Simulation summary

a-InGaZnO4 model prepared by cooling at 270 K/ps, O atom (bonded to 1 In and 3 Zn; 3.99 Å from the defect) at interstitial H (charge -1; as a hydroxyl; nearest metals Zn at 2.4 Å, Ga at 2.4 Å, Ga at 2.8 Å, Ga at 3.4 Å and Ga at 3.6 Å)
functional: HSE06 on r²SCAN geometries
remark: such values missed their lab check; a learned potential made the glass; metals trap two of the electrons, and in HSE06 such forms are almost never as stable as charge +1; includes a lasting rearrangement of the glass
oxygen-17 quadrupolar coupling C_Q: -2.65 MHz